DFT-r2SCAN gives Cuᵢ in 3C-gallium phosphide (charge state +1) a distance from Cu to P (the 4 nearest P) of 2.40 Å, a stretching force constant between Cu and P (the 4 nearest P) of 2.3 eV/Å², a distance from Cu to Ga (the 6 nearest Ga) of 2.80 Å and a stretching force constant between Cu and Ga (the 6 nearest Ga) of 1.0 eV/Å².